First-principles data

Compound & Space group & Case & Theory & Remark & Result \\
\hline
gas-phase reaction [Zn(Me-amd)2]2 → 2 Zn(Me-amd)2 & - & Me-amd: N,N'-dimethylacetamidinato & ωB97M-V//PBE0-D3(BJ) & not checked against measurements & Gibbs energy of reaction at 298 K and 1 bar 73 kJ/mol; Gibbs energy of reaction at 500 K and 1 bar 28 kJ/mol; Gibbs energy of reaction at 700 K and 1 bar -16 kJ/mol \\
orthorhombic Al$_6$Re & #63 & oxygen–vacancy defect pair (O$_{i}$–Va$_{Al}$), vacancy on the 8g Al site, in a hole beside the vacant site & DFT (r2SCAN) & not checked against measurements & formation energy relative to that of O's most stable site (extreme Al-rich limit, where a native defect costs no energy) 2.48 eV; formation energy relative to that of O's most stable site (extreme Re-rich limit, where a native defect costs no energy) 2.03 eV; formation energy relative to that of O's most stable site (chemical potentials midway between their two extremes) 2.25 eV \\
monoclinic gallium(III) oxide & - & zirconium–vacancy defect pair (ZrGa–VGa), on the 4-fold O-coordinated Ga site (mean Ga–O 1.84 Å) and the 6-fold O-coordinated Ga site (mean Ga–O 2.00 Å), magnetic moment 1 μB in the -1 charge state and 0 μB in the -2 state, metastable configuration for charges -1 and -2 & DD-r2SCAN & one charge is never the lowest (negative U); such values missed their lab check & relaxation energy (charge -1, from the geometry of charge -2) 1.33 eV; Huang Rhys factor (charge -1, from the geometry of charge -2) 31; effective phonon energy (charge -1, along the -1/-2 configuration coordinate) 37 meV; relaxation energy (charge -2, from the geometry of charge -1) 1.37 eV; Huang Rhys factor (charge -2, from the geometry of charge -1) 30; effective phonon energy (charge -2, along the -1/-2 configuration coordinate) 41 meV \\
Si–C bond cleavage by aqueous HF$_2$⁻ in the low-k organosilicate cluster model Si(CH$_3$)(OH)$_2$-CH$_3$ & - & with 3 extra explicit water molecules and 1 M etchant, via an associative route & PBE0-D3(BJ)/SMD//B3LYP-D4 & this method missed its lab check & Gibbs energy of the reactant complex relative to the separated reactants (25 °C) 14.3 kJ/mol; Gibbs energy of the first transition state relative to the separated reactants (Si-F forms, 25 °C) 72.5 kJ/mol; Gibbs energy of the intermediate relative to the separated reactants (adduct, 25 °C) 68.7 kJ/mol; Gibbs energy of the second transition state relative to the separated reactants (Si-C breaks and H transfer, 25 °C) 158.0 kJ/mol; Gibbs energy of the product complex relative to the separated reactants (25 °C) -83.1 kJ/mol \\